Computed values

formula  space group  method  remark  total magnetic moment per atom [μ_B/atom]
Ni2TeS  P1  r2SCAN+rVV10  -  0.00
YHfSnN3  P3m1  r2SCAN+rVV10  -  0.00
yttrium orthoborate  R-3c, rhombohedral  r2SCAN+rVV10  -  0.00
Nb<sub>2</sub>Te<sub>5</sub>  Pnma, orthorhombic  r2SCAN+rVV10  -  0.00
Pd<sub>3</sub>RuP<sub>5</sub>  Cmc2<sub>1</sub>, orthorhombic  r2SCAN+rVV10  -  0.00
IrCd<sub>3</sub>O<sub>6</sub>  Ia-3, cubic  HSE  -  0.00
luzonite (Cu<sub>3</sub>AsS<sub>4</sub>)  -  HSEsol  -  0.00
CoFeSi  P-62m, hexagonal  r²SCAN  -  1.03
ZnFe2GeN4  I212121  r²SCAN  -  0.00
rock-salt CaS  Fm-3m  r²SCAN  -  0.00
FeSiN2  Pna21  r²SCAN  -  0.00
Sn<sub>3</sub>HfO<sub>5</sub>  I4mm, tetragonal  r2SCAN+rVV10  -  0.00
AlScSiO<sub>5</sub>  Pna2<sub>1</sub>, orthorhombic  r²SCAN  -  0.00
GaSrLi<sub>3</sub>Se<sub>4</sub>  Pnma, orthorhombic  r²SCAN  -  0.00
Co<sub>5</sub>Nb<sub>3</sub>B<sub>2</sub>  P4/mbm, tetragonal  r²SCAN  the magnetic order is undecided  0.60
Ta<sub>4</sub>Fe<sub>6</sub>O<sub>19</sub>  P-31m, trigonal  HSE  -  0.00
La3Al7  Cmcm  r²SCAN  -  0.00
Ca<sub>3</sub>Ge<sub>3</sub>V<sub>2</sub>O<sub>12</sub> garnet  -  r²SCAN  the magnetic order is undecided  0.05
Si<sub>2</sub>O<sub>3</sub>NH  I-42d, tetragonal  r2SCAN+rVV10  -  0.00
BaSr3Si2  Pmn21  r2SCAN+rVV10  -  0.00
tribarium dinitride  R-3c, rhombohedral  r²SCAN  -  0.00
copper antimony ditelluride  R-3m, rhombohedral  r2SCAN+rVV10  -  0.00
AlGa<sub>2</sub>FeO<sub>6</sub>  P-6m2, hexagonal  r2SCAN+U  -  0.00
Al<sub>2</sub>InMn  P4/nmm, tetragonal  r²SCAN  the magnetic order is undecided  0.08